Simulation summary

[DFT (r2SCAN)] near-interface Ga_In plus H in an a-HfO₂/a-In₂O₃ stack, 3.1 Å into the amorphous In2O3 from interface 1 (remark: one site in one model; not checked against measurements): energy to release H to an interstitial site 4.9 Å into amorphous In₂O₃, Fermi level at the VBM of amorphous In₂O₃ = -0.17 eV, binding energy relative to interstitial H 4.9 Å into amorphous In₂O₃, bound positive, midgap Fermi level of amorphous In₂O₃ = -0.17 eV, H binding energy relative to interstitial H 4.9 Å into a-In₂O₃, positive if bound, EF at the CBM of a-In₂O₃ = 0.19 eV